Simulation summary

Calculations on Sc-doped tetragonal (P42/nmc) HfO$_{2}$ with Sc on 6.25% of cation sites and compensating vacancies on 1.56% of O sites (clamped to the polar phase's (111) plane at +2% biaxial strain, in its own lowest orientation, one quasi-random Hf30Sc2O63 cell) with r2SCAN+rVV10 (remark: the tetragonal cell is distorted, and is tetragonal only on average) yield a Bader charge of Sc (average) of 2.12 e.